{"compound": "Hf4AuSiC2", "space_group": "P-6m2", "method": "HSE06", "calculated band gap [eV]": 0.00}
{"compound": "SrLi2SiTe4", "space_group": "I-42m", "system": "+0.8% (001) biaxial strain", "method": "HSE06", "calculated band gap [eV]": 1.31}
{"compound": "ordered Cd0.25Mg0.75Se0.25Te0.75", "space_group": "Amm2", "method": "evGW0@r2SCAN", "calculated band gap [eV]": 2.89}
{"compound": "YPd", "space_group": "Cmcm", "system": "+1.2% [010] uniaxial strain", "method": "PBEsol", "calculated band gap [eV]": 0.00}
{"compound": "Cs3NaMoWO8", "space_group": "P3m1", "system": "-1% biaxial strain in the (0001) plane", "method": "HSE06", "calculated band gap [eV]": 6.20}
{"compound": "In2Al2N3As", "space_group": "Pm", "system": "-1% (001) biaxial strain", "method": "PBEsol", "calculated band gap [eV]": 0.00}
{"compound": "Ir2Ag5", "space_group": "C2/m", "method": "HISS", "calculated band gap [eV]": 0.00}
{"compound": "Bi2Te2O7", "space_group": "C2/m", "system": "+1% [100] uniaxial strain", "method": "DSH", "calculated band gap [eV]": 4.47}
{"compound": "CaCu2In", "space_group": "Pmma", "method": "HSE06", "calculated band gap [eV]": 0.00}
{"compound": "RuGe2", "space_group": "C2/m", "system": "-1% [100] uniaxial strain", "method": "HSE06", "remark": "doubtful", "calculated band gap [eV]": 0.21}
{"compound": "Cd2BeSSe2", "space_group": "P3m1", "method": "HSE03", "calculated band gap [eV]": 1.79}
{"compound": "CaNbO3", "space_group": "I4/mcm", "method": "r2SCAN", "calculated band gap [eV]": 0.00}
{"compound": "CdNiC2O6", "space_group": "R-3", "system": "(0001)-plane biaxial strain: +2%, cell clamped out of plane", "method": "PBEsol+DMFT", "calculated band gap [eV]": 5.00}
{"compound": "Na2ZrSe3", "space_group": "C2/m", "method": "HSE06", "calculated band gap [eV]": 2.15}
{"compound": "LaAlSeS", "space_group": "Pm", "system": "-0.8% (001) biaxial strain", "method": "HSE06", "calculated band gap [eV]": 0.67}
{"compound": "Ta2CrIr", "space_group": "P4/mmm", "system": "at 16 GPa", "method": "HSEsol", "calculated band gap [eV]": 0.00}
{"compound": "ordered In0.6Ga0.2Al0.2As", "space_group": "Cm", "system": "under 4 GPa", "method": "PBEsol", "calculated band gap [eV]": 0.44}
{"compound": "Ba2Pd", "space_group": "I4/mmm", "method": "HSE06", "calculated band gap [eV]": 0.00}
{"compound": "Ta2WCN2", "space_group": "Amm2", "method": "LDA", "calculated band gap [eV]": 0.00}
{"compound": "LuAsS2", "space_group": "Cm", "method": "HISS", "calculated band gap [eV]": 2.21}
{"compound": "NaBeBi", "space_group": "P6_3/mmc", "method": "BEEF-vdW", "calculated band gap [eV]": 0.70}
{"compound": "B3P2Sb", "space_group": "P3m1", "system": "+1% (0001) biaxial strain", "method": "PBEsol", "calculated band gap [eV]": 0.26}
{"compound": "Cu3As2O8", "space_group": "P-1", "method": "HSE06", "remark": "not the ground state", "calculated band gap [eV]": 3.34}
{"compound": "ordered CsTa0.5Nb0.5O3", "space_group": "Amm2", "method": "HSE06", "calculated band gap [eV]": 4.58}